First-principles data

An O atom (bonded to 2 In and 2 Zn; 2.64 Å from the defect) at an O vacancy (charge +2; the missing O was bonded to 3 In and 1 Ga; nearest metals Ga at 2.1 Å, In at 2.4 Å, In at 2.4 Å, In at 2.6 Å and In at 3.1 Å) in low-density a-InGaZnO4 model with ρ = 5.53 g·cm⁻³ was studied in HSE06 on r2SCAN geometries (remark: such values missed their lab check; a learned potential made the glass; the sign means little, as η is near 1), where its NQCC C_Q for ¹⁷O equals -1.81 MHz.